[HSE06] In3AsO4 (space group P63, No. 173): Debye temperature from elastic wave velocities = 172.5 K
[BEEF-vdW] K2CdSiSe4 (space group I-42m, No. 121): Debye temperature from elastic wave velocities = 184.8 K
[MACE-MPA-0 (machine-learned potential)] Zr3VCo2 (space group Fmm2): Debye temperature from elastic wave velocities = 247.6 K
[PBEsol] MnPtNi2N (space group P4/mmm, No. 123): Debye temperature from elastic wave velocities = 414.2 K
[PBEsol] ZrSi2O6 (space group P-31m, No. 162): Debye temperature from elastic wave velocities = 860.1 K
[PBEsol] Ru5Ge (space group P2/m, No. 10) (remark: doubtful: it relaxed to a cell whose proportions differ from the given one's by over 8%): Debye temperature from elastic wave velocities = 391.7 K
[PET-OMAD-S+D3(BJ) (machine-learned potential)] Mg6Se5O (space group P31m, No. 157): Debye temperature from elastic wave velocities = 260.9 K
[PBEsol] K2SbO3F (space group I4mm, No. 107): Debye temperature from elastic wave velocities = 403.6 K